Formula & Symmetry & System & Functional & Remark & Result \\
\hline
BaPdSn3 & I4mm & - & r²SCAN+rVV10 & - & D_calc 7.42 g/cm3; energy above the convex hull of competing phases -60 meV atom⁻¹; cohesive energy per atom 4.12 eV/atom; DOS(EF) 0.35 per eV per atom \\
Pd/Pt/Au(111) at +2% strain, 50 °C & - & - & RPBE harmonic vibrations & - & frequency of the M–CO stretching mode for atop-bound CO 460 1/cm; ν(C–O) of atop CO 2050 1/cm \\
TiC on nitride planes Al·Al·Al·Al·Al·Al·Al·Al·Al·Al·Al·Al·Al·Al on GaN at +0% strain & - & - & PBE & planes in order from the GaN & 2DEG sheet density 16.8 10¹²/cm²; average barrier height 2.05 eV; minimum rumpling of a nitride plane 0.58 Å; depth of the 2DEG in the channel 12.7 Å; subband level spacing ΔE_sub 0.327 eV \\
CaZnSe2 & P-4m2 & (111) surface & r²SCAN+rVV10 & - & IP 4.0 eV \\
molybdenum monoboride & I4_1/amd & - & r2SCAN & - & net magnetic moment μ 0.0 μB/atom \\
rubidium metazirconate & Pnma & - & r2SCAN & - & net magnetic moment μ 0.0 μB/atom \\
NpSn2 & Cmmm & - & r2SCAN & - & D_calc 9.87 g/cm3; energy above the convex hull of competing phases 24 meV atom⁻¹; cohesive energy per atom 4.05 eV/atom; DOS(EF) 0.55 per eV per atom \\
CaBeSi & P6_3/mmc & - & PBE & - & D_calc 2.25 g/cm3; cohesive energy per atom 3.74 eV/atom; DOS(EF) 0.28 per eV per atom \\
Pt on Ir(111) at +2% strain and 110 °C & - & - & PBE & - & d-band center -2.58 eV; lowest swap energy with the first subsurface layer 0.51 eV; frequency of the M–CO stretching mode for atop-bound CO 489 1/cm; desorption temperature T_des 413 K; θ(CO) 0.68 ML \\
LaCo2B2 & I4/mmm & - & r2SCAN & - & net magnetic moment μ 0.0 μB/atom \\
TiC/HfO2 (2.8 nm)/SiO2 (0.4 nm) stack with 3 Ta in the cap plane, 3 vacancies in the oxygen plane and 4 vacancies in the contact plane & - & - & PBEsol rigid separation & - & ideal work of separation 10.5 J/m² \\
Cs3Rb4GdO5 & P1 & - & r2SCAN & - & volume 27 Å^3/atom \\
LaAlH6 & R-3m & - & HSE06 & - & calculated bandgap 3.4 eV \\
4H-SiC, doped with 10^20.5 cm⁻³ Al and 10^19.8 cm⁻³ Ge, grown at 2200 °C with anion share 1 & - & - & HSE06 defect energies in mass action & - & log10 hole carrier concentration (cm-3) 19.75; chemical potential excess over saturation 0.205 eV \\
NV⁻ in 3C-SiC with cap Ge+Ge+Ge at (−2, −2, +1.2)% strain & - & - & ΔSCF r²SCAN & - & ZPL position 1.141 eV \\
Rb2BaH4 & I-42d & - & r²SCAN+rVV10 & - & E_f -0.4 eV/atom \\